Computed values

4H-SiC, silicon-site chromium, Si(k) site, total magnetization 3 μ_B (q = -1) and 4 μ_B (q = -2) by HISS (remark: such values missed their lab check) => emission FWHM at 0 K for hole capture in charge state -2 0.43 eV
amorphous InGaZnO4 (cooled at 3 K/ps), In atom (neighbours O at 2.06, 2.13, 2.14, 2.14 and 2.31 Å; nearest metal Zn at 2.96 Å; 2.16 Å from the defect) at an O vacancy (charge +1; the missing O was bonded to 3 In; nearest metals In at 2.1 Å, In at 2.2 Å, In at 2.3 Å, Zn at 2.9 Å and Ga at 3.4 Å) by HSE06 on r2SCAN geometries (remark: a learned potential made the glass; this form is never the stable one in HSE06) => integrated s spin density within the atom's PAW sphere 0.027 electrons, p-electron spin moment of the atom within its PAW sphere 0.023 electrons, d-orbital spin population in the atom's PAW sphere 0.010 electrons
amorphous Si3N4 with 4.3 NH2 and 4.3 NH per nm², reaction N-H* + Ge2H6 → N-GeH3* + GeH4, 1.16 nm² cell, gas at 10 Pa by transition-state theory on ωB97M-V//r2SCAN+rVV10 (remark: r2SCAN+rVV10 missed its lab check on sticking probabilities; its edge-sharing tetrahedra may be unusually reactive; one patch of a glass that a learned potential made; the slab has a lower form) => Arrhenius activation energy Ea with the adsorbed state as initial state, T = 250 °C 1.54 eV, lg(k/s⁻¹) for the reaction starting from the adsorbed state, 250 °C -2.6, log10(k_−1/s⁻¹) for the reverse step at 250 °C -1.8, log10 of the reactive uptake coefficient at 250 °C -14.2
a-InGaZnO (In:Ga:Zn = 4:1:1), Ga atom (bonded to 5 O; 3.16 Å from the defect) at interstitial H (charge -1; as H on metal; nearest metals Zn at 1.6 Å, In at 1.8 Å, In at 3.0 Å, Ga at 3.2 Å and In at 3.2 Å) by r²SCAN (remark: such values missed their lab check; a learned potential made the glass; usually not the lowest form at this charge) => nuclear quadrupole coupling constant C_Q of ⁷¹Ga -18.2 MHz, quadrupolar asymmetry 0.89